Calculated properties

crystal; symmetry; method; result
Y2AgSi2 (yttrium silver silicide); No. 127; r²SCAN; ρλ along the worst axis 18.8 ×10⁻¹⁶ Ω m²
La3GaSi2 (lanthanum gallium silicide); No. 62; r²SCAN; ρλ along the worst axis 106 ×10⁻¹⁶ Ω m²
intermetallic CoPd3; No. 139; r²SCAN; "ρλ along the worst axis 11.8 ×10⁻¹⁶ Ω m²; spin polarisation of the current 31 %"
intermetallic MgAgAu2; No. 59; r²SCAN; ρλ along the worst axis 12.7 ×10⁻¹⁶ Ω m²
La8GeSe4S3; No. 166; r²SCAN+rVV10; ρλ along the worst axis 34.3 ×10⁻¹⁶ Ω m²
LaPt4Zn2Al; R-3m; r²SCAN; ρλ along the worst axis 22.0 ×10⁻¹⁶ Ω m²
intermetallic BaRh2Ga; No. 166; r²SCAN; ρλ along the worst axis 69.1 ×10⁻¹⁶ Ω m²
ordered SrAg3In0.5Ga0.5; No. 12; r²SCAN; ρλ along the worst axis 28.3 ×10⁻¹⁶ Ω m²
DyCo2Si2 (dysprosium cobalt silicide); No. 139; r²SCAN; ρλ along the worst axis 18.5 ×10⁻¹⁶ Ω m²
Hf5NbRu4; P4/mmm; r²SCAN; ρλ along the worst axis 33.6 ×10⁻¹⁶ Ω m²
intermetallic Zr10Zn3Bi3; No. 189; r²SCAN; ρλ along the worst axis 69.6 ×10⁻¹⁶ Ω m²
Y6AsSe5; No. 12; r²SCAN; ρλ along the worst axis 20.5 ×10⁻¹⁶ Ω m²
Zr2TiAuN (zirconium titanium gold nitride); No. 123; r²SCAN; ρλ along the worst axis 22.8 ×10⁻¹⁶ Ω m²
intermetallic SrPdIn6; No. 123; r²SCAN; ρλ along the worst axis 28.1 ×10⁻¹⁶ Ω m²
MnCoP2 (manganese cobalt phosphide); No. 26; r²SCAN; ρλ along the worst axis 71.8 ×10⁻¹⁶ Ω m²
BaAg6As2; P4/mmm; r²SCAN; ρλ along the worst axis 25.9 ×10⁻¹⁶ Ω m²
intermetallic Ca2MgIr4Ga3; No. 115; r²SCAN; ρλ along the worst axis 42.9 ×10⁻¹⁶ Ω m²
Ti3Fe2Ru; P4/mmm; r²SCAN; ρλ along the worst axis 61.6 ×10⁻¹⁶ Ω m²
LaMgIr2Ge2 (lanthanum magnesium iridium germanide); No. 164; r²SCAN; ρλ along the worst axis 26.6 ×10⁻¹⁶ Ω m²
intermetallic Ba6Ag5In; No. 71; r²SCAN; ρλ along the worst axis 27.6 ×10⁻¹⁶ Ω m²
intermetallic MgAu2In2; No. 59; r²SCAN; ρλ along the worst axis 22.4 ×10⁻¹⁶ Ω m²
Cr2MnIrN; Pmm2; r²SCAN; ρλ along the worst axis 36.0 ×10⁻¹⁶ Ω m²
AgPdSe4 (silver palladium selenide); No. 10; r²SCAN; ρλ along the worst axis 51.7 ×10⁻¹⁶ Ω m²
intermetallic SrLaZn10; No. 47; r²SCAN; ρλ along the worst axis 21.9 ×10⁻¹⁶ Ω m²